Crystal, Symmetry, Theory, Remark, Energy of mixing from Ti2VSi2Ge and Hf2VSi2Ge in the Cmmm structure [meV/atom]
orthorhombic ordered Hf0.5Ti1.5VSi2Ge, Pmm2, optB86b-vdW, doubtful: it includes the strain energy of another functional's geometry, 7.744
orthorhombic HfTiVSi2Ge, Pmmn, HSE06, doubtful: the cell and its end members may not have kept one structure, 11.33